formula & space group & system & method & result \\
\hline
Sc2Ni4GaSi3 & P-4m2 & - & r2SCAN & imaginary dielectric function ε2 (interband only) at 3 eV 13; imaginary dielectric function ε2 (interband only) at 5 eV 7.6 \\
lithium thallium protactinium selenide LiTlPaSe₃ & P2₁/m, #11 & - & r²SCAN+rVV10 shifted to the HSE06 gap & computed excess of the optical onset over the energy gap 0.12 eV; direct absorption onset at α = 10 μm⁻¹ 4.32 eV; direct absorption coefficient at 589 nm 0.00 per μm; ideal PCE at 0.5 μm absorber thickness (direct transitions only) 13.1 % \\
CaAg8Te6 & R-3 & - & r²SCAN+rVV10 & stiffness matrix element C15 0.7 GPa \\
La2Pt6As & C2/m & - & r2SCAN & imaginary dielectric function ε2 (interband only) at 0.5 eV 56; imaginary dielectric function ε2 (interband only) at 0.75 eV 48; imaginary dielectric function ε2 (interband only) at 1 eV 42; imaginary dielectric function ε2 (interband only) at 1.25 eV 34; imaginary dielectric function ε2 (interband only) at 1.5 eV 26; imaginary dielectric function ε2 (interband only) at 2 eV 19 \\
rutile-type VF₂ & - & - & HSE06 & computed minimum direct energy gap 3.64 eV \\
CsKSiSe₃ & C2/m, #12 & - & r2SCAN & Eg (r2SCAN, no SOC) 2.41 eV \\
Na₂ErSbS₄ & P2/m, #10 & - & r2SCAN & energy offset between the first and second valence bands 1.17 eV \\
Y₂MgSn intermetallic & P4/mmm, #123 & - & r2SCAN & formation energy -0.5 eV per atom \\
yttrium bismuth arsenide Y₄BiAs₃ & P6₃/mmc, #194 & - & r²SCAN+rVV10 & imaginary dielectric function ε2 (interband only) at 3 eV 10; imaginary dielectric function ε2 (interband only) at 5 eV 9.3 \\
CaPdAl intermetallic & Pnma, #62 & - & r2SCAN & occupation n_4d per Pd atom 9.5; Pd 4d-band center vs. EF (occupied states) -3.44 eV; occupation n_3p per Al atom 2.5; Al 3p-band center vs. EF (occupied states) -2.47 eV \\
ScHfPt₄In₂ intermetallic & P6̄m2, #187 & - & r2SCAN & imaginary dielectric function ε2 (interband only) at 3 eV 15; imaginary dielectric function ε2 (interband only) at 5 eV 8.2 \\
IrPtAl₂ intermetallic & P4/mmm, #123 & - & r2SCAN & small-sphere absorption in water over the 400–700 nm range 22 μm²/μm³; small-sphere absorption in water over the 700–1350 nm range 5.9 μm²/μm³ \\
Ba₄SrAl₅Sn intermetallic & P6̄m2, #187 & - & r2SCAN & imaginary dielectric function ε2 (interband only) at 0.5 eV 13; imaginary dielectric function ε2 (interband only) at 0.75 eV 14; imaginary dielectric function ε2 (interband only) at 1 eV 31; imaginary dielectric function ε2 (interband only) at 1.25 eV 26; imaginary dielectric function ε2 (interband only) at 1.5 eV 23; imaginary dielectric function ε2 (interband only) at 2 eV 19 \\
calcium zinc rhodium oxide Ca₂ZnRhO₅ & Cmc2₁, #36 & - & r2SCAN & total magnetic moment per atom 0.1 μB per atom \\
Li2SrPuCl8 & P-1 & - & r²SCAN+U & formation energy -2.2 eV per atom \\
Ac2AuIrO8 & P-1 & 193Ir Mössbauer spectrum & r2SCAN & Ir isomer shift relative to Ir metal 1.30 mm/s \\
Mn₂RuIr intermetallic & P4/mmm, #123 & - & r2SCAN & L* value 84; redness (a*) -2; colour coordinate b* -3; CIELAB chroma C* 3 \\
D019 Mg₀.₂₅Cd₀.₇₅ & - & - & r2SCAN & product of resistivity and electron mean free path along the least favourable axis 13.4 ×10⁻¹⁶ Ω m² \\
TlGaSb₂O₈ & Cmmm, #65 & - & r2SCAN & Ga–O nearest-neighbor distance 1.94 Å; Sb–O nearest-neighbor distance 1.96 Å; Tl–O nearest-neighbor distance 2.17 Å \\
Rh5Ir4Pt & P4/mmm & - & r2SCAN & average volume per atom 14 Å3/atom \\
BaZnMnF7 & P21/c & - & r²SCAN+U & magnetic moment on the manganese atom 3.25 μB \\
NaGdCl4 & P-1 & - & HSE06 & computed minimum direct energy gap 5.84 eV \\
SrSiAs₂ & C2/c, #15 & - & r²SCAN+rVV10 & conduction-band effective mass 0.42 m_0 \\
C₁₆H₁₂FeN₆S₄ & P2₁/c, #14 & - & r²SCAN+rVV10 & mean net atomic charge of Fe from Bader analysis 1.57 e; mean net atomic charge of C from Bader analysis 0.25 e; mean net atomic charge of N from Bader analysis -1.41 e; mean net atomic charge of H from Bader analysis 0.18 e; mean net atomic charge of S from Bader analysis 0.18 e \\